DFT results

r²SCAN+rVV10 with HSE06 band edges gives Vac_Br in K8At5Br3 (R-3m) (remark: further charges may be stable) a unpaired electrons (charge +1) of 0.00 and a unpaired electrons (charge 0) of 1.
r²SCAN+rVV10 predicts that PdCrTe4 (P2/m) has a states at Fermi level with spin-orbit coupling of 0.28 per eV per atom.